Simulation summary

NiIr2Se4 (C2/m, no. 12)
functional: r2SCAN meta-GGA
modulus of rigidity (G): 41 GPa
elastic modulus (E): 106 GPa

AgCr2S4 (Fd-3m, no. 227)
functional: r2SCAN meta-GGA
modulus of rigidity (G): 23 GPa
elastic modulus (E): 63 GPa

IrAg8 (I4/mmm)
functional: r2SCAN meta-GGA
modulus of rigidity (G): 34 GPa
elastic modulus (E): 94 GPa

BaSm2Te4 (Pnma, no. 62)
functional: r2SCAN+rVV10
modulus of rigidity (G): 20 GPa
elastic modulus (E): 52 GPa